transition-state theory on PBEsol with r²SCAN+rVV10's prefactor predicts that an isolated Mn adatom at the A-type step (square microfacet) of Zn(0001) (remark: the same calculation in r2SCAN+rVV10 missed its lab check on barriers; the adatom is metastable, as it's lower once it enters or rearranges the surface) has a per-path rate constant for interlayer hopping down the step at 25 °C of 1.2e+07 s⁻¹, a per-path rate constant for interlayer hopping down the step at 100 °C of 1.7e+08 s⁻¹, a per-path rate constant for interlayer hopping down the step at 250 °C of 3.5e+09 s⁻¹ and a per-path rate constant for interlayer hopping down the step at 400 °C of 1.8e+10 s⁻¹.